Formula, Functional, Remark, 0 K thermochemical threshold energy [eV]
reaction GaH₂(OH)(g) + e⁻ → GaH(OH)⁺(g) + H(g) + 2e⁻, B2GP-PLYP-D3(BJ)//ωB97X-D3(BJ), not checked against measurements, 10.51